isolated Cu adatom on one Al layer pseudomorphic with Ru(0001) by transition-state theory on PBEsol with r2SCAN+rVV10's prefactor (remark: not checked against measurements; the added element's arrangement is assumed; only a scale, as the barrier is under 3 kT) => rate per path of hopping in the easiest direction (25 °C) 1.3e+11 s⁻¹, rate per path of hopping in the easiest direction (100 °C) 2.2e+11 s⁻¹, rate per path of hopping in the easiest direction (250 °C) 4.3e+11 s⁻¹, rate per path of hopping in the easiest direction (400 °C) 6.2e+11 s⁻¹
single Cu adatom on 2 ML pseudomorphic Rh/Cu(111) by transition-state theory on PBEsol (remark: not checked against measurements; the adatom is partly embedded, or the surface buckles under it; probably depends on the cell's size; the added element's arrangement is assumed; the prefactor is assumed, and may be tenfold off) => rate per path of hopping in the easiest direction (25 °C) 21000 s⁻¹, rate per path of hopping in the easiest direction (100 °C) 1.3e+06 s⁻¹, rate per path of hopping in the easiest direction (250 °C) 1.6e+08 s⁻¹, rate per path of hopping in the easiest direction (400 °C) 2.5e+09 s⁻¹